Simulation summary

r2SCAN+rVV10 gives the etch step *Hf + *OH + HBr(g) → *Hf-Br + H2O(g) (HBr turning OH into H2O; once the site has reacted with 1 HBr) on bare monoclinic HfO2(001) (1.06 nm² cell) (remark: the reference surface relaxed to a lower form; the surface is metastable, as it has a lower form) a d(Hf–Br) of the new bond in the product of 2.54 angstrom.